DFT results

Q: What does r²SCAN ΔSCF on r²SCAN+rVV10 geometries give for a Mo atom (bonded to 2 O and 2 Cl, and to O of the surface) of intact adsorbed MoO2Cl2 on hydroxylated anatase TiO2(001), with 4.7 terminal OH per nm² (coverage 0.78 per nm²) (remark: not checked against measurements; the real surface's full reconstruction is left out; less sure for a transition metal in a compound)?
A: The initial-state effect on the Mo 3d5/2 XPS shift from Mo bound to 2 O and 2 Cl in the free MoO₂Cl₂ molecule is 0.67 eV.

Task: estimate the r²SCAN ΔSCF on r²SCAN+rVV10 geometries result for a Mo atom (bonded to 6 F, and to O of the surface) of intact adsorbed MoF6 on hydroxylated wurtzite ZnO(0001) (5.6 bridging OH/nm²) (coverage 0.92 per nm²) (remark: not checked against measurements; the slab has an unscreened polarization field; partly dissociated, with a bond stretched by over 18%; a bond of the surface opens; less sure for a transition metal in a compound).
Answer: initial-state Mo 3d5/2 chemical shift referenced to Mo bonded to 6 F atoms in the free MoF₆ molecule -4.53 eV